DFT results

HSE06@PBE predicts that the (100) surface of Al3As2Bi (I-4m2) (10.4 Å film) has an electron affinity of 4.2 eV.
DFT-PBE predicts that the (11-20) surface of HgZnSeTe (R3m) (8.5 Å film) has an electron affinity of 3.6 eV.
DFT-PBE gives the (11-20) surface of LuYO3 (P3m1) (5.4 Å film) an electron affinity of 1.7 eV.
DFT (LDA) gives a nanosheet of WSSe (P-3m1) (4 layers) an electron affinity of 3.9 eV.
RPBE+D3 gives the (11-20) surface of hexagonal GaP (11.5 Å film) an electron affinity of 3.8 eV. As measured, GaP (cubic, F-43m) has an electron affinity of 4 eV.
DFT-r2SCAN predicts that the (110) surface of NbFeSb (F-43m) (4.2 Å film) (remark: doubtful) has an electron affinity of 4.1 eV.
r2SCAN+D3(BJ) gives a nanosheet of 24H-CdI2 (4 layers) an electron affinity of 3.8 eV.
DFT (LDA) predicts that a sheet of Ge2SSe (Pmc21) (3 layers) (remark: doubtful) has an electron affinity of 3.8 eV.
DFT-PBEsol predicts that the (11-20) surface of Cd2HgSeTe2 (P3m1) (6.7 Å film) has an electron affinity of 4.0 eV.
rev-vdW-DF2 predicts that a sheet of Si3H (P-3m1) (2 layers) has an electron affinity of 3.9 eV.
revPBE gives the (10-10) surface of wurtzite HgTe (8.0 Å film) an electron affinity of 4.0 eV. Measurements on HgTe (F-43m) find an electron affinity of 5.5 eV.
SCAN gives the (010) surface of ordered Sn0.5Si0.5O2 (Cmmm) (12.8 Å film) an electron affinity of 5.5 eV.
PBE+D3 predicts that the (11-20) surface of NaLaOSe (R3m) (4.0 Å film) has an electron affinity of 1.6 eV.
DFT-PBEsol gives a nanosheet of 2H-WTe2 (3 layers) an electron affinity of 3.8 eV.
HSE06@PBE predicts that the (110) surface of BN (F-43m) (7.6 Å film) has an electron affinity of 3.5 eV. In experiments on BN (cubic, F-43m), the electron affinity is -0.3 eV.
DFT-PBE gives the (11-20) surface of InGaAlAs3 (P3m1) (6.3 Å film) an electron affinity of 4.7 eV.